With r²SCAN+rVV10, we obtain for melt-quenched amorphous Ge$_{40}$As$_{22}$Se$_{38}$ (at.%) (remark: a learned potential made the glass) a mass density ρ$_{m}$ of 4.811 g/cc, an elastic modulus of 33.6 GPa, a mean coordination of 3.03, an average bond length d$_{avg}$ of 2.464 Å and a formation energy relative to the pure elements of -0.0620 eV atom⁻¹.